Calculated properties

low-quartz SiO₂ (0001) surface covered with geminal silanols at 9.7 OH groups per nm², etch step (*O)Si(OH)3 + H2O(g) → *OH + Si(OH)4(g) (H2O breaking the last Si-O back bond, with a neighbouring group of the surface as the proton's relay; once the site has reacted with 1 H2O), lateral cell size: 1.44 nm² by r2SCAN+rVV10 => length of the new O-H bond in the product (shorter of two) 0.96 Å, length of the new O-H bond in the product (longer of two) 0.98 Å